Calculated properties

## AgCl(110) surface in P4_2/mnm, 12.5 Å film
hybrid DFT (HSE06) results
remark: doubtful: the cells may differ in a second way, such as a distortion that only some of them made, so their differences needn't come from the stated change
calculated E_gap: 2.81 eV
experiment: bulk AgCl (Fm-3m): band gap 3.2 eV (298 K)